Simulation summary

[HSE06+D3(BJ)] Hf3ZrSe3Te5 (space group P3m1), at 2 GPa: theoretical band gap E_g = 0.00 eV
[r²SCAN] A15 Cr₃Pt, at 5 GPa: theoretical band gap E_g = 0.00 eV